Simulation summary

## Al3Zn2SiAsTe7 (Pm, no. 6), gap: HSE06, wavelength: 193, thickness: 500
an independent-particle absorption spectrum (r²SCAN, shifted to HSE06's gap) results
calculated absorption onset offset E_onset − Eg: 0.47 eV
n(193 nm): 1.66
birefringence Δn at 193 nm: 0.021

## Rb2Te2 (P-62m, no. 189)
an independent-particle absorption spectrum (r²SCAN+rVV10, shifted to HSE06's gap) results
calculated absorption onset offset E_onset − Eg: 1.96 eV
birefringence Δn at 589 nm: 0.912
n(589 nm): 2.26

## KTaSeS (P63mc)
an independent-particle absorption spectrum (r²SCAN+rVV10, shifted to HSE06's gap) results
calculated absorption onset offset E_onset − Eg: 0.51 eV
birefringence Δn at 589 nm: 0.494
n(589 nm): 4.10

## Ag3PTe4 (Pmn21, no. 31)
an independent-particle absorption spectrum (r²SCAN+rVV10, shifted to HSE06's gap) results
calculated absorption onset offset E_onset − Eg: 0.05 eV
birefringence Δn at 589 nm: 0.501
n(589 nm): 3.29

## In3Ga9O17 (P63/mmc)
an independent-particle absorption spectrum (r²SCAN+rVV10, shifted to HSE06's gap) results
calculated absorption onset offset E_onset − Eg: 0.49 eV
birefringence Δn at 589 nm: 0.037
n(589 nm): 1.99

## Sn2Cd2GeTe3Se2 (R3m, no. 160), gap: own, wavelength: 589, thickness: 500
r2SCAN meta-GGA results
calculated absorption onset offset E_onset − Eg: 0.05 eV
calculated Kane parameter Ep for the transition across the lowest direct bandgap: 1.46 eV
n(589 nm): 5.25
birefringence Δn at 589 nm: 1.218

## gamma-indium monoselenide (R3m, no. 160)
an independent-particle absorption spectrum (r²SCAN+rVV10, shifted to HSE06's gap) results
calculated absorption onset offset E_onset − Eg: 0.10 eV
birefringence Δn at 589 nm: 0.102
n(589 nm): 3.00

## GaInSeS (P63mc, no. 186)
an independent-particle absorption spectrum (r²SCAN, shifted to HSE06's gap) results
calculated absorption onset offset E_onset − Eg: 0.14 eV
birefringence Δn at 589 nm: 0.153
n(589 nm): 2.87

## Nb3TiHf2O9N3 (P21, no. 4), gap: HSE06, wavelength: 589, thickness: 500
an independent-particle absorption spectrum (r²SCAN, shifted to HSE06's gap) results
calculated absorption onset offset E_onset − Eg: 0.01 eV
n(589 nm): 2.62
birefringence Δn at 589 nm: 0.148

## sillenite TiBi12O20
an independent-particle absorption spectrum (r²SCAN, shifted to HSE06's gap) results
calculated absorption onset offset E_onset − Eg: 0.40 eV
birefringence Δn at 589 nm: 0.000
n(589 nm): 2.40
experiment: refractive index 2.56

## LuSb3O6 (R-3, no. 148), gap: HSE06, wavelength: 589, thickness: 500
an independent-particle absorption spectrum (r²SCAN, shifted to HSE06's gap) results
calculated absorption onset offset E_onset − Eg: 0.16 eV
n(589 nm): 2.27
birefringence Δn at 589 nm: 0.077

## Mg3P8Te3 (P21/m, no. 11)
an independent-particle absorption spectrum (r²SCAN+rVV10, shifted to HSE06's gap) results
calculated absorption onset offset E_onset − Eg: 0.02 eV
birefringence Δn at 589 nm: 0.362
n(589 nm): 2.72

## Cs8KYZr3As8 (C2)
an independent-particle absorption spectrum (r²SCAN, shifted to HSE06's gap) results
calculated absorption onset offset E_onset − Eg: 0.13 eV

## GaGeSe (R-3m, no. 166)
an independent-particle absorption spectrum (r²SCAN+D4, shifted to HSE06's gap) results
calculated absorption onset offset E_onset − Eg: 0.16 eV
birefringence Δn at 589 nm: 0.060
n(589 nm): 3.31

## cubic cadmium telluride (F-43m, no. 216)
an independent-particle absorption spectrum (r²SCAN, shifted to HSE06+D3's gap) results
calculated absorption onset offset E_onset − Eg: 0.03 eV

## In2GaSiSe3 (P-3m1)
an independent-particle absorption spectrum (r²SCAN, shifted to HSE06's gap) results
calculated absorption onset offset E_onset − Eg: 0.14 eV
birefringence Δn at 589 nm: 0.063
n(589 nm): 3.11

## CaTa2O6 (P-31m), gap: HSE06, wavelength: 589, thickness: 500
an independent-particle absorption spectrum (r²SCAN, shifted to HSE06's gap) results
calculated absorption onset offset E_onset − Eg: 0.05 eV
n(589 nm): 2.02
birefringence Δn at 589 nm: 0.146

## V2TiZrO6 (R3, no. 146)
r²SCAN+U results
calculated absorption onset offset E_onset − Eg: 0.11 eV
birefringence Δn at 589 nm: 1.111
n(589 nm): 0.79

## germanium monosulfide (Cmcm, no. 63), gap: HSE06, wavelength: 589, thickness: 500
an independent-particle absorption spectrum (r²SCAN+D4, shifted to HSE06's gap) results
calculated absorption onset offset E_onset − Eg: 0.16 eV
n(589 nm): 2.41
birefringence Δn at 589 nm: 0.621
experiment: GeS (Pnma): refractive index 3.267 (at 589 nm)

## RhFeCu2O4 (P2/m, no. 10), gap: HSE06, wavelength: 193, thickness: 500
an independent-particle absorption spectrum (r²SCAN+U, shifted to HSE06's gap) results
calculated absorption onset offset E_onset − Eg: 0.22 eV
n(193 nm): 1.71
birefringence Δn at 193 nm: 0.088

## Ti2MgO4 (P41, no. 76), gap: own, wavelength: 589, thickness: 30
r²SCAN+U results
calculated absorption onset offset E_onset − Eg: 0.20 eV
calculated Kane parameter Ep for the transition across the lowest direct bandgap: 0.00 eV
n(589 nm): 1.96
birefringence Δn at 589 nm: 0.155

## AuSi2P3 (Cmc21, no. 36), gap: own, wavelength: 1310, thickness: 500
r2SCAN meta-GGA results
calculated absorption onset offset E_onset − Eg: 0.33 eV
calculated Kane parameter Ep for the transition across the lowest direct bandgap: 0.36 eV
n(1310 nm): 3.76
birefringence Δn at 1310 nm: 0.151

## Sr3AgCu2O6 (Cmcm), gap: own, wavelength: 589, thickness: 50
r²SCAN+U results
calculated absorption onset offset E_onset − Eg: 0.06 eV
calculated Kane parameter Ep for the transition across the lowest direct bandgap: 0.00 eV
n(589 nm): 0.83
birefringence Δn at 589 nm: 2.583

## vanadium monoxide (P63/mmc, no. 194), gap: HSE06, wavelength: 589, thickness: 500
an independent-particle absorption spectrum (r²SCAN+U, shifted to HSE06's gap) results
calculated absorption onset offset E_onset − Eg: 0.30 eV
n(589 nm): 2.54
birefringence Δn at 589 nm: 0.183